band alignment (HSE06, as a correction to r²SCAN+rVV10) predicts that Dy₃CdO₂(BH₄)₂Br₄F(0001) [P3, trigonal] (against: GaAs) (remark: about 0.3 eV less on a face of like energy; 4f levels left out) has a barrier for holes from GaAs by HSE06 at the most stable face of 2.97 eV.